MgHf2C (P63/mmc) was studied in DFT (PBEsol), where its K_0 equals 103 GPa.
orthorhombic Ga3AlP3N (#38) was studied in PET-OMAD-S (machine-learned potential), where its K_0 equals 94 GPa.